First-principles data

formula; space group; case; method; valence band maximum below the vacuum level [eV]
CdI2 (cadmium iodide); R-3m; isolated sheet, 2-layer slab; r2SCAN+D3(BJ); 6.62
PbSn4S5; I4; (1 0 0) face, 13.7 Å thick film; r²SCAN; 4.40